{"formula": "Cd2Hg2SeTe3", "sg": "Pm", "case": "Mn-on-Cd substitution (next to 1 Se and 3 Te), site fraction 1/8", "xc": "GGA-PBEsol", "substitution energy [eV]": 0.84}